Simulation summary

At the HSE06 level, Na3PdIn3O8 in C2/m, No. 12 shows a calculated smallest direct gap of 2.75 eV.
According to HSE06, LuSb3O9 in Cc, No. 9 has a calculated smallest direct gap of 3.28 eV.
According to HSE06, BiAsO4 in I41/a has a calculated smallest direct gap of 4.55 eV.
According to HSE06, Ni6O7 in P-1, No. 2 has a calculated smallest direct gap of 2.14 eV, a density ρ of 6.25 g/cm3 and an E_compound − E_competing phases of 71 meV atom⁻¹.
At the r²SCAN+rVV10 level, Cd2Ge2As3P in C2, No. 5 shows a calculated smallest direct gap of 0.44 eV.
According to r²SCAN, Sr2CrOsO6 in R-3 has a calculated smallest direct gap of 1.45 eV.
At the HSE06 level, Ba4MgSi2N6 in Fddd shows a calculated smallest direct gap of 2.73 eV.
According to HSE06, CdCrO(PO4) in C2/c, No. 15 has a calculated smallest direct gap of 3.83 eV, a density ρ of 5.04 g/cm3 and an E_compound − E_competing phases of 39 meV atom⁻¹.
At the HSE06 level, Sr2ZnP2 in I4/mmm, No. 139 shows a calculated smallest direct gap of 1.62 eV.
At the HSE06 level, Ba6N3Br2F in C2/m, No. 12 shows a calculated smallest direct gap of 1.95 eV.
At the HSE06 level, (SOF3)(AsF6) in Pnma, No. 62 shows a calculated smallest direct gap of 7.35 eV.
At the HSE06 level, MgTe6O13 in R-3, No. 148 shows a calculated smallest direct gap of 4.37 eV.